We ran r2SCAN on Zr2BP [Cmcm] and found that its Debye temperature ΘD from the average sound velocity is 448.9 K.

When Al3Sb2Se [Immm] is calculated with r2SCAN, the Debye temperature ΘD from the average sound velocity is 352.7 K.

When L11 AgSbTe2 is calculated with PET-MAD-S 1.6 (machine-learned potential), the Debye temperature ΘD from the average sound velocity is 177.1 K.

When orthorhombic InAl5SbAs5 [Pmm2] is calculated with SevenNet-l3i5+D3(BJ) (machine-learned potential), the Debye temperature ΘD from the average sound velocity is 285.7 K.

We ran LDA on NaAlTe2 [P-3m1] and found that its Debye temperature ΘD from the average sound velocity is 242.2 K.

We ran HSE06 on TaAl6 [C2/m] and found that its Debye temperature ΘD from the average sound velocity is 357.6 K.

We ran PBEsol on orthorhombic Au2Ag6As [Immm] and found that its Debye temperature ΘD from the average sound velocity is 202.1 K.

We ran MACE-MPA-0 (machine-learned potential) on orthorhombic AuPbBi [Fddd] and found that its Debye temperature ΘD from the average sound velocity is 93.78 K.

When monoclinic La4SbAs2Te [P2/m] is calculated with PBEsol, the Debye temperature ΘD from the average sound velocity is 252.3 K.

We ran PET-OMAD-S (machine-learned potential) on WTeO6 [P4/mmm] and found that its Debye temperature ΘD from the average sound velocity is 597.0 K.

We ran PBEsol on orthorhombic YCo2B2 [Fddd] and found that its Debye temperature ΘD from the average sound velocity is 447.1 K.

When triclinic Ag2ZnBr2I2 [P1] is calculated with PBEsol, the Debye temperature ΘD from the average sound velocity is 119.3 K.